Simulation summary

With r²SCAN, we obtain for the (10-1) surface of V2Mo13 (P-1) a work function φ of 4.01 eV.
With r²SCAN, we obtain for Ca₂Rh₂As (C2/c) a mean atomic volume of 20.3 Å³ per atom.
With r²SCAN, we obtain for Hf₂ZrN (C2/c) a mass per unit volume of 10.88 g/cm³, an energy relative to competing phases of 23 meV atom⁻¹, an energy of cohesion of 6.83 eV per atom and a N(EF) of 0.67 per eV per atom.
With r²SCAN, we obtain for LaMg₄Sn₂ (P4₂/mnm) a ΔEf of -0.41 eV per atom.
Calculations on stannite CuZn2GaSe4 (I-42m) with HSE06+D3 yield a calculated Eg of 1.95 eV.
Calculations on NbCuAl (Amm2) with r²SCAN yield an average vacancy-set energy of 2.17 eV.
With r²SCAN, we obtain for CuZn₂GaS₄ (I4̄) a ΔEf of -0.84 eV per atom.
Calculations on AgCuCdGeSe₄ (I4̄) with HSE06+D3 yield a mean atomic volume of 23.8 Å³ per atom.
With r²SCAN, we obtain for ScSnTe₃ (P2₁/m) a mass per unit volume of 5.52 g/cm³, an energy relative to competing phases of 44 meV atom⁻¹, an energy of cohesion of 3.61 eV per atom and a N(EF) of 0.36 per eV per atom.
With r²SCAN, we obtain for Sc₈OsPt₂ (C2/m) a magnetization M of 0.00 μ_B/atom.
Calculations on La₆WO₁₂ (R3̄) with r²SCAN+rVV10 yield a mean atomic volume of 15.9 Å³ per atom.
Calculations on Heusler Co₂MnSb (Fm3̄m) with r²SCAN yield a magnetization M of 1.50 μ_B/atom.